Calculated properties

[ωB97X-D3(BJ)] the reactant complex of the gas-phase protolysis CuI + (CH3)2NNH2 → Cu(CH3N(CH3)NH) + HI, singlet: entropy at 298 K and 1 bar relative to the separated reactants = -156.8 J/(mol K), total Hirshfeld charge on the first reactant's atoms = -0.25 e
[ωB97X-D3(BJ)] pre-reactive complex for the protonolysis reaction Al(CH3)2Cl + CH3SH → Al(CH3S)(CH3)Cl + CH4 in the gas phase, singlet: entropy at 298 K and 1 bar relative to the separated reactants = -160.5 J/(mol K), total Hirshfeld charge on the first reactant's atoms = -0.30 e
[ωB97X-D3(BJ)] the reactant complex of the gas-phase protolysis Co(acac)2 + H2O2 → Co(acac)(OOH) + Hacac, quartet; Hacac: acetylacetone (enol), acac: acetylacetonate: entropy at 298 K and 1 bar relative to the separated reactants = -151.9 J/(mol K), total Hirshfeld charge on the first reactant's atoms = 0.13 e, net spin population on the first reactant's atoms = 3.00
[ωB97X-D3(BJ)] reactant complex of the gas-phase abstraction Cu(dmap)2 + OH → Cu(CH3N(CH3)CH2C(CH3)O)(dmap) + H2O, singlet; dmap: 1-dimethylamino-2-propoxide: entropy at 298 K and 1 bar relative to the separated reactants = -161.1 J/(mol K), Cu-O distance (additional bond between the two reactants) = 1.79 Å, Cu-O Mayer bond order (additional bond between the two reactants) = 1.05, total Hirshfeld charge on the first reactant's atoms = 0.28 e